Simulation summary

Q: What does r2SCAN+rVV10 give for rhombohedral BiLa3Te3 (space group R3c)?
A: The bulk modulus K is 55 GPa.

Task: estimate the r2SCAN+rVV10 result for monoclinic Dy2KLiMo4O16 (space group C2/c).
Answer: bulk modulus K 65 GPa